Computed values

With r²SCAN, we obtain for WTi (space group R-3m) a density of states within about 0.2 eV of the Fermi energy of 1.401 states/eV per atom and an average electron speed at the Fermi level of 3.875 10⁵ m/s. With optB88-vdW, we obtain for niobium (Nb) a density of states within about 0.2 eV of the Fermi energy of 1.551 states/eV per atom and an average electron speed at the Fermi level of 5.495 10⁵ m/s.